Calculated properties

compound; symmetry; system; method; remark; result
Rb2PtBr2I4; I4/mmm; S-on-Br substitution (S_Br), 1 out of 8; HSE06; doubtful: it includes the strain energy of another functional's geometry; ΔE_sub 1.86 eV
Mg2Cd3ZnSe6; Cm; neutral Mg vacancy (site 1 of 2), 36-atom cell; r2SCAN0; -; "calculated largest eigenvalue gap in the neighborhood of the Fermi level 2.036 eV; highest spin moment of any atom 0.372 Bohr magnetons"
Mn2Ga2Sn(0001) surface; P-3m1; thickness t = 14.9 Å; vdW-DF-C09; -; magnetic moment per atom 0.99 Bohr magnetons per atom
HfMn4Ga; F-43m; neutral Ga on the Hf site (Ga_Hf), supercell of 24 atoms; PBEsol; -; "mean density of states in a window of roughly ±0.4 eV centred on EF 1.254 states/eV per atom; spin polarization near EF 18.42 %; total magnetic moment per cell 5.986 Bohr magnetons; highest spin moment of any atom 0.804 Bohr magnetons"
Y10In3Sn3; P-62m; neutral missing Y atom (v_Y) (next to 3 In, 3 Sn and 2 Y), supercell of 32 atoms; MS1; -; mean density of states in a window of roughly ±0.4 eV centred on EF 0.909 states/eV per atom
UAsS(100) surface; P4/nmm; thickness t = 3.8 Å; HISS; -; highest spin moment of any atom 1.890 Bohr magnetons
rutile-type CrO2(100) surface; -; thickness t = 8.8 Å; PET-OMat-S (machine-learned potential); -; γ_surf 1.21 J m⁻²
Y3Sc4AlN8; P2; neutral missing N atom (v_N) (next to 1 Al, 2 Sc and 3 Y), supercell of 32 atoms; HSE06; -; "calculated largest eigenvalue gap in the neighborhood of the Fermi level 0.488 eV; calculated HOMO-LUMO energy gap ΔEHL 0.000 eV"